- CuZn(110) on top of rhombohedral trifluoride-type AlF<sub>3</sub>(10−10): r²SCAN+rVV10 (remark: this method failed a lab check: a work of adhesion's change between two substrates) work of separation 0.200 J/m², work of adhesion (at most twice the metal's surface energy) 0.197 J/m², contact angle 151 degrees
- tetragonal Ga<sub>2</sub>Te<sub>5</sub>(100) on top of tetragonal BaTe<sub>3</sub>(100): r²SCAN+rVV10 work of separation 0.406 J/m², shortest distance across 2.99 Å, interface dipole 0.280 eV
- cubic YSe(100) on top of tetragonal InGaSb<sub>2</sub>(001) [zincblende (100)]: r²SCAN+rVV10 (remark: this method failed a lab check: work of separation) work of separation 0.973 J/m²
- tetragonal CuMnAs(001) on top of α-W(110): r²SCAN+rVV10 work of separation 4.70 J/m², shortest distance across 2.55 Å, contact potential -0.237 eV
- hexagonal Mg(0001) on top of hexagonal Sc<sub>2</sub>O<sub>2</sub>S(0001): r²SCAN+rVV10 (remark: this method failed a lab check: work of separation) work of separation 0.423 J/m²
- fcc Cu(100) on top of orthorhombic FeSi<sub>2</sub>(010): r²SCAN+rVV10 (remark: this method failed a lab check: work of separation) work of separation 3.10 J/m²
- tetragonal CrO<sub>2</sub>(100) on top of cubic CaSe(100): r²SCAN+rVV10 (remark: this method failed a lab check: work of separation) work of separation 0.661 J/m²
- tetragonal FePt(001) on top of monoclinic Ga<sub>2</sub>O<sub>3</sub>(100): r²SCAN+rVV10 (remark: this method failed a lab check: work of separation) work of separation 1.38 J/m²
- tetragonal Ta<sub>2</sub>B(101) on top of orthorhombic Nb<sub>2</sub>B<sub>3</sub>(010): r²SCAN+rVV10 work of separation 4.07 J/m², shortest distance across 2.34 Å, contact potential -0.505 eV
- P42/mnm MgF2(110) on C2/m Sc2Si2O7(010): r²SCAN+rVV10 work of separation 0.964 J/m², shortest distance across 2.01 Å, interface dipole 1.28 eV
- Im-3m Na(110) on Pnma GdGaO3(100): r²SCAN+rVV10 (remark: this method failed a lab check: work of separation) work of separation 0.955 J/m²
- Bi(0001) on top of TiO2-terminated cubic perovskite-type SrTiO<sub>3</sub>(001): r²SCAN+rVV10 (remark: this method failed a lab check: a work of adhesion's change between two substrates) work of separation 0.410 J/m², work of adhesion (at most twice the metal's surface energy) 0.414 J/m², contact angle 70.6 degrees
- Pm-3m SrMg(110) on F-43m ZnTe(110): r²SCAN+rVV10 (remark: this method failed a lab check: work of separation) work of separation 1.30 J/m²
- orthorhombic perovskite KNbO<sub>3</sub>(100) on top of orthorhombic InGaN<sub>2</sub>(100) [wurtzite (11-20)]: r²SCAN+rVV10 work of separation 0.803 J/m², shortest distance across 1.99 Å, interface dipole -3.24 eV
- tetragonal SnO(001) on top of tetragonal Cu<sub>2</sub>ZnSiTe<sub>4</sub>(001): r²SCAN+rVV10 work of separation 0.364 J/m², shortest distance across 2.54 Å, interface dipole -0.581 eV
- tetragonal Zr<sub>2</sub>Ni(110) on top of antifluorite Be<sub>2</sub>C(111): r²SCAN+rVV10 (remark: this method failed a lab check: work of separation) work of separation 2.34 J/m²